Calculated properties

Na14Cd2O9 (P-3), cobalt substituting for cadmium / r2SCAN with HSE06 band edges / ZPL position for hole capture by a center of charge 0 2.06 eV / Franck–Condon shift for hole capture at charge 0 1.06 eV / avg. phonon energy (h⁺ capture at q = 0) 54 meV / S (Huang–Rhys, lower bound) for h⁺ capture at q = 0 19.8 / classical hole capture barrier from the configuration coordinate diagram (initial charge 0) 0.23 eV / vertical emission energy for radiative hole capture by the 0 state 1.00 eV
Ag2PSe3 (P212121), I on Se's site, site 4a at 0.21 0.88 0.74 / r2SCAN with HSE06 band edges / ZPL position for hole capture by a center of charge -1 0.99 eV / Franck–Condon shift for hole capture at charge -1 0.24 eV / avg. phonon energy (h⁺ capture at q = -1) 19 meV / S (Huang–Rhys, lower bound) for h⁺ capture at q = -1 12.6 / classical hole capture barrier from the configuration coordinate diagram (initial charge -1) 0.58 eV / vertical emission energy for radiative hole capture by the -1 state 0.75 eV
BaSr3O4 (Cmmm), interstitial O / r2SCAN with HSE06 band edges (remark: further charges may be stable) / ZPL position for hole capture by a center of charge -2 2.37 eV / Franck–Condon shift for hole capture at charge -2 1.24 eV / avg. phonon energy (h⁺ capture at q = -2) 33 meV / S (Huang–Rhys, lower bound) for h⁺ capture at q = -2 37.2 / classical hole capture barrier from the configuration coordinate diagram (initial charge -2) 0.25 eV / vertical emission energy for radiative hole capture by the -2 state 1.12 eV
ordered ZnTe0.8S0.2 (Imm2), fluorine substituting for tellurium, crystallographic site 4d, (x, y, z) = (0, 0.3, 0.29) / r2SCAN+rVV10 with HSE06 band edges / zero-phonon line energy E_ZPL for capture of an electron by the defect with charge 0 1.31 eV / reorganisation energy λ for electron capture by a centre of charge 0 0.62 eV / mean phonon energy ħω for electron capture at q = 0 18 meV / lower limit of the Huang-Rhys parameter for electron capture at q = 0 34.1 / classical electron capture barrier for charge state 0 0.19 eV / E_em (radiative e⁻ capture, initial charge 0) 0.69 eV
kyawthuite (BiSbO4) (C2/c), antimony self-interstitial / r2SCAN with HSE06 band edges (remark: further charges may be stable) / ZPL position for hole capture by a center of charge +2 3.33 eV / Franck–Condon shift for hole capture at charge +2 0.72 eV / avg. phonon energy (h⁺ capture at q = +2) 47 meV / S (Huang–Rhys, lower bound) for h⁺ capture at q = +2 15.5 / classical hole capture barrier from the configuration coordinate diagram (initial charge +2) 2.35 eV / vertical emission energy for radiative hole capture by the +2 state 2.60 eV
Sr2Si2Se5 (P21/c), Sb on Se's site, site 4e at 0.09 0.08 0.94 / r2SCAN+rVV10 with HSE06 band edges / zero-phonon line energy E_ZPL for capture of an electron by the defect with charge 0 1.56 eV / reorganisation energy λ for electron capture by a centre of charge 0 0.42 eV / mean phonon energy ħω for electron capture at q = 0 26 meV / lower limit of the Huang-Rhys parameter for electron capture at q = 0 16.5 / classical electron capture barrier for charge state 0 0.77 eV / E_em (radiative e⁻ capture, initial charge 0) 1.14 eV
Ag2CdSiTe4 (I-42m), Te on Cd's site / r2SCAN+rVV10 with HSE06 band edges / ZPL position for hole capture by a center of charge -1 0.79 eV / Franck–Condon shift for hole capture at charge -1 0.38 eV / avg. phonon energy (h⁺ capture at q = -1) 8 meV / classical hole capture barrier from the configuration coordinate diagram (initial charge -1) 0.11 eV / vertical emission energy for radiative hole capture by the -1 state 0.41 eV / PL FWHM (300 K, hole capture, initial charge -1) 0.33 eV
Ba2GeS4 (Pnma), vacant sulfur site, multiplicity 4, Wyckoff letter c, fractional position 0.19, 0.25, 0.41 / r2SCAN+rVV10 with HSE06 band edges (remark: further charges may be stable; The perfect crystal gains by a distortion that a defect or a carrier set off in another calculation, so it is probably unstable at 0 K, and these numbers are for the undistorted form; From another starting structure this defect rearranged the whole cell, so a lower form exists, its energies are upper limits, and its levels may be wrong) / zero-phonon line energy E_ZPL for capture of an electron by the defect with charge +1 2.11 eV / reorganisation energy λ for electron capture by a centre of charge +1 1.01 eV / mean phonon energy ħω for electron capture at q = +1 29 meV / lower limit of the Huang-Rhys parameter for electron capture at q = +1 34.4 / classical electron capture barrier for charge state +1 0.30 eV / E_em (radiative e⁻ capture, initial charge +1) 1.10 eV
Ge5Si11 (Cm), interstitial H / r2SCAN with HSE06 band edges / zero-phonon line energy E_ZPL for capture of an electron by the defect with charge 0 0.67 eV / reorganisation energy λ for electron capture by a centre of charge 0 0.16 eV / mean phonon energy ħω for electron capture at q = 0 69 meV / classical electron capture barrier for charge state 0 0.42 eV / E_em (radiative e⁻ capture, initial charge 0) 0.51 eV / 300 K emission peak width (FWHM) for capture of a CBM electron by the 0 charge state 0.26 eV
3R beta-CuSCN (R3m), P on S's site / r2SCAN with HSE06 band edges / zero-phonon line energy E_ZPL for capture of an electron by the defect with charge 0 2.27 eV / reorganisation energy λ for electron capture by a centre of charge 0 0.10 eV / E_em (radiative e⁻ capture, initial charge 0) 2.17 eV / 300 K emission peak width (FWHM) for capture of a CBM electron by the 0 charge state 0.17 eV
monoclinic wolframite ScNbO4, fluorine substituting for oxygen, 4g site at (0.28, 0.39, 0.06) / r2SCAN with HSE06 band edges / ZPL position for hole capture by a center of charge 0 4.29 eV / Franck–Condon shift for hole capture at charge 0 0.92 eV / avg. phonon energy (h⁺ capture at q = 0) 81 meV / S (Huang–Rhys, lower bound) for h⁺ capture at q = 0 11.3 / classical hole capture barrier from the configuration coordinate diagram (initial charge 0) 3.08 eV / vertical emission energy for radiative hole capture by the 0 state 3.36 eV
RbSbS2 (P-1), vacant sulfur site, Wyckoff 2i, at 0.33 0.98 0.37 in direct coordinates / r2SCAN+rVV10 with HSE06 band edges (remark: further charges may be stable) / zero-phonon line energy E_ZPL for capture of an electron by the defect with charge +1 1.68 eV / reorganisation energy λ for electron capture by a centre of charge +1 0.63 eV / mean phonon energy ħω for electron capture at q = +1 18 meV / lower limit of the Huang-Rhys parameter for electron capture at q = +1 35.5 / classical electron capture barrier for charge state +1 0.44 eV / E_em (radiative e⁻ capture, initial charge +1) 1.05 eV
KLaS2 (R-3m), Tb on La's site / r2SCAN+rVV10 with HSE06 band edges / zero-phonon line energy E_ZPL for capture of an electron by the defect with charge +1 3.15 eV / reorganisation energy λ for electron capture by a centre of charge +1 0.70 eV / mean phonon energy ħω for electron capture at q = +1 23 meV / lower limit of the Huang-Rhys parameter for electron capture at q = +1 30.7 / classical electron capture barrier for charge state +1 2.13 eV / E_em (radiative e⁻ capture, initial charge +1) 2.45 eV
HfS3 (Cmcm), selenium substituting for sulfur, 8g site at (0.2, 0.91, 0.25) / r2SCAN+rVV10 with HSE06 band edges / ZPL position for hole capture by a center of charge -2 1.55 eV / Franck–Condon shift for hole capture at charge -2 0.48 eV / avg. phonon energy (h⁺ capture at q = -2) 28 meV / S (Huang–Rhys, lower bound) for h⁺ capture at q = -2 17.2 / classical hole capture barrier from the configuration coordinate diagram (initial charge -2) 0.58 eV / vertical emission energy for radiative hole capture by the -2 state 1.06 eV
diamond (C), iridium substitutional / HSE06 / ZPL position for hole capture by a center of charge 0 3.19 eV / Franck–Condon shift for hole capture at charge 0 0.31 eV / avg. phonon energy (h⁺ capture at q = 0) 94 meV / S (Huang–Rhys, lower bound) for h⁺ capture at q = 0 3.3 / classical hole capture barrier from the configuration coordinate diagram (initial charge 0) 6.65 eV / vertical emission energy for radiative hole capture by the 0 state 2.88 eV
O1-NiO2 (P-3m1), vanadium substituting for nickel / r2SCAN+rVV10 with HSE06 band edges (remark: further charges may be stable) / ZPL position for hole capture by a center of charge 0 1.61 eV / Franck–Condon shift for hole capture at charge 0 0.08 eV / vertical emission energy for radiative hole capture by the 0 state 1.53 eV / PL FWHM (300 K, hole capture, initial charge 0) 0.15 eV